gaseous SnCl2(NHMe2), name: dichloro(dimethylamine)tin
functional: G0W0@ωB97X-D3(BJ)//ωB97X-D3(BJ)
remark: not checked against measurements
binding energy of occupied level 2 (counted from the highest, with levels of like energy grouped): 10.5 eV
binding energy of occupied level 3 (counted from the highest, with levels of like energy grouped): 10.8 eV
binding energy of occupied level 4 (counted from the highest, with levels of like energy grouped): 10.9 eV
binding energy of occupied level 5 (counted from the highest, with levels of like energy grouped): 11.4 eV
binding energy of occupied level 6 (counted from the highest, with levels of like energy grouped): 11.9 eV
binding energy of occupied level 7 (counted from the highest, with levels of like energy grouped): 12.0 eV

gaseous ZnCl2(thf), name: dichloro(tetrahydrofuran)zinc
functional: G0W0@ωB97X-D3(BJ)//ωB97X-D3(BJ)
remark: not checked against measurements
binding energy of occupied level 2 (counted from the highest, with levels of like energy grouped): 11.3 eV
binding energy of occupied level 3 (counted from the highest, with levels of like energy grouped): 11.7 eV
binding energy of occupied level 4 (counted from the highest, with levels of like energy grouped): 11.9 eV
binding energy of occupied level 5 (counted from the highest, with levels of like energy grouped): 12.5 eV
binding energy of occupied level 6 (counted from the highest, with levels of like energy grouped): 12.9 eV
binding energy of occupied level 7 (counted from the highest, with levels of like energy grouped): 13.4 eV

gaseous In(acac), name: (acetylacetonato)indium
functional: G0W0@ωB97X-D3(BJ)//ωB97X-D3(BJ)
remark: not checked against measurements
binding energy of occupied level 2 (counted from the highest, with levels of like energy grouped): 8.6 eV
binding energy of occupied level 3 (counted from the highest, with levels of like energy grouped): 9.6 eV
binding energy of occupied level 4 (counted from the highest, with levels of like energy grouped): 11.3 eV
binding energy of occupied level 5 (counted from the highest, with levels of like energy grouped): 12.2 eV
binding energy of occupied level 6 (counted from the highest, with levels of like energy grouped): 12.9 eV
binding energy of occupied level 7 (counted from the highest, with levels of like energy grouped): 13.6 eV

gaseous GaH(AsH3), name: (arsine)hydridogallium
functional: G0W0@ωB97X-D3(BJ)//ωB97X-D3(BJ)
remark: not checked against measurements
binding energy of occupied level 2 (counted from the highest, with levels of like energy grouped): 10.2 eV
binding energy of occupied level 3 (counted from the highest, with levels of like energy grouped): 13.4 eV
binding energy of occupied level 4 (counted from the highest, with levels of like energy grouped): 13.6 eV
binding energy of occupied level 5 (counted from the highest, with levels of like energy grouped): 13.7 eV
binding energy of occupied level 6 (counted from the highest, with levels of like energy grouped): 21.2 eV
binding energy of occupied level 7 (counted from the highest, with levels of like energy grouped): 25.5 eV

gaseous SrS, name: strontium monosulfide
functional: G0W0@ωB97X-D3(BJ)//ωB97X-D3(BJ)
remark: not checked against measurements
binding energy of occupied level 2 (counted from the highest, with levels of like energy grouped): 6.4 eV
binding energy of occupied level 3 (counted from the highest, with levels of like energy grouped): 16.2 eV

gaseous ZnEtF, name: ethylfluorozinc
functional: G0W0@ωB97X-D3(BJ)//ωB97X-D3(BJ)
remark: not checked against measurements
binding energy of occupied level 2 (counted from the highest, with levels of like energy grouped): 12.9 eV
binding energy of occupied level 3 (counted from the highest, with levels of like energy grouped): 13.0 eV
binding energy of occupied level 4 (counted from the highest, with levels of like energy grouped): 13.2 eV
binding energy of occupied level 5 (counted from the highest, with levels of like energy grouped): 13.4 eV
binding energy of occupied level 6 (counted from the highest, with levels of like energy grouped): 13.7 eV
binding energy of occupied level 7 (counted from the highest, with levels of like energy grouped): 14.9 eV

gaseous SnMe3(SiMe3), name: trimethyl(trimethylsilyl)tin
functional: G0W0@ωB97X-D3(BJ)//ωB97X-D3(BJ)
remark: not checked against measurements
binding energy of occupied level 2 (counted from the highest, with levels of like energy grouped): 9.8 eV
binding energy of occupied level 3 (counted from the highest, with levels of like energy grouped): 11.0 eV
binding energy of occupied level 4 (counted from the highest, with levels of like energy grouped): 13.5 eV
binding energy of occupied level 5 (counted from the highest, with levels of like energy grouped): 13.8 eV
binding energy of occupied level 6 (counted from the highest, with levels of like energy grouped): 14.3 eV
binding energy of occupied level 7 (counted from the highest, with levels of like energy grouped): 14.7 eV

gaseous SnF(OH), name: fluoro(hydroxo)tin
functional: G0W0@ωB97X-D3(BJ)//ωB97X-D3(BJ)
remark: not checked against measurements
binding energy of occupied level 2 (counted from the highest, with levels of like energy grouped): 11.7 eV
binding energy of occupied level 3 (counted from the highest, with levels of like energy grouped): 12.6 eV
binding energy of occupied level 4 (counted from the highest, with levels of like energy grouped): 13.9 eV
binding energy of occupied level 5 (counted from the highest, with levels of like energy grouped): 15.5 eV
binding energy of occupied level 6 (counted from the highest, with levels of like energy grouped): 17.3 eV
binding energy of occupied level 7 (counted from the highest, with levels of like energy grouped): 30.2 eV

gaseous SbH2(OiPr), name: dihydrido(isopropoxo)antimony
functional: G0W0@ωB97X-D3(BJ)//ωB97X-D3(BJ)
remark: not checked against measurements
binding energy of occupied level 2 (counted from the highest, with levels of like energy grouped): 10.1 eV
binding energy of occupied level 3 (counted from the highest, with levels of like energy grouped): 10.9 eV
binding energy of occupied level 4 (counted from the highest, with levels of like energy grouped): 12.2 eV
binding energy of occupied level 5 (counted from the highest, with levels of like energy grouped): 12.8 eV
binding energy of occupied level 6 (counted from the highest, with levels of like energy grouped): 13.2 eV
binding energy of occupied level 7 (counted from the highest, with levels of like energy grouped): 13.3 eV

gaseous SnCl3Br, name: bromotrichlorotin
functional: G0W0@ωB97X-D3(BJ)//ωB97X-D3(BJ)
remark: not checked against measurements
binding energy of occupied level 2 (counted from the highest, with levels of like energy grouped): 12.4 eV
binding energy of occupied level 3 (counted from the highest, with levels of like energy grouped): 12.8 eV
binding energy of occupied level 4 (counted from the highest, with levels of like energy grouped): 14.0 eV
binding energy of occupied level 5 (counted from the highest, with levels of like energy grouped): 14.3 eV
binding energy of occupied level 6 (counted from the highest, with levels of like energy grouped): 17.5 eV
binding energy of occupied level 7 (counted from the highest, with levels of like energy grouped): 24.9 eV

gaseous InMe2(OSiMe3), name: dimethyl(trimethylsiloxo)indium
functional: G0W0@ωB97X-D3(BJ)//ωB97X-D3(BJ)
remark: not checked against measurements
binding energy of occupied level 2 (counted from the highest, with levels of like energy grouped): 9.8 eV
binding energy of occupied level 3 (counted from the highest, with levels of like energy grouped): 10.0 eV
binding energy of occupied level 4 (counted from the highest, with levels of like energy grouped): 11.2 eV
binding energy of occupied level 5 (counted from the highest, with levels of like energy grouped): 11.6 eV
binding energy of occupied level 6 (counted from the highest, with levels of like energy grouped): 13.2 eV
binding energy of occupied level 7 (counted from the highest, with levels of like energy grouped): 13.7 eV

gaseous Mg(SiH3)2, name: bis(silyl)magnesium
functional: G0W0@ωB97X-D3(BJ)//ωB97X-D3(BJ)
remark: not checked against measurements
binding energy of occupied level 2 (counted from the highest, with levels of like energy grouped): 10.3 eV
binding energy of occupied level 3 (counted from the highest, with levels of like energy grouped): 12.1 eV
binding energy of occupied level 4 (counted from the highest, with levels of like energy grouped): 17.2 eV

gaseous InH3(PH3), name: trihydrido(phosphine)indium
functional: G0W0@ωB97X-D3(BJ)//ωB97X-D3(BJ)
remark: not checked against measurements
binding energy of occupied level 2 (counted from the highest, with levels of like energy grouped): 11.1 eV
binding energy of occupied level 3 (counted from the highest, with levels of like energy grouped): 14.5 eV
binding energy of occupied level 4 (counted from the highest, with levels of like energy grouped): 15.1 eV
binding energy of occupied level 5 (counted from the highest, with levels of like energy grouped): 22.2 eV
binding energy of occupied level 6 (counted from the highest, with levels of like energy grouped): 23.5 eV
binding energy of occupied level 7 (counted from the highest, with levels of like energy grouped): 23.8 eV

gaseous Sb(vinyl)3, name: trivinylantimony
functional: G0W0@ωB97X-D3(BJ)//ωB97X-D3(BJ)
remark: not checked against measurements
binding energy of occupied level 2 (counted from the highest, with levels of like energy grouped): 9.9 eV
binding energy of occupied level 3 (counted from the highest, with levels of like energy grouped): 10.4 eV
binding energy of occupied level 4 (counted from the highest, with levels of like energy grouped): 10.9 eV
binding energy of occupied level 5 (counted from the highest, with levels of like energy grouped): 11.2 eV
binding energy of occupied level 6 (counted from the highest, with levels of like energy grouped): 13.6 eV
binding energy of occupied level 7 (counted from the highest, with levels of like energy grouped): 14.0 eV

gaseous ZnF(acac), name: (acetylacetonato)fluorozinc
functional: G0W0@ωB97X-D3(BJ)//ωB97X-D3(BJ)
remark: not checked against measurements
binding energy of occupied level 2 (counted from the highest, with levels of like energy grouped): 10.4 eV
binding energy of occupied level 3 (counted from the highest, with levels of like energy grouped): 12.1 eV
binding energy of occupied level 4 (counted from the highest, with levels of like energy grouped): 12.6 eV
binding energy of occupied level 5 (counted from the highest, with levels of like energy grouped): 13.0 eV
binding energy of occupied level 6 (counted from the highest, with levels of like energy grouped): 13.0 eV
binding energy of occupied level 7 (counted from the highest, with levels of like energy grouped): 13.6 eV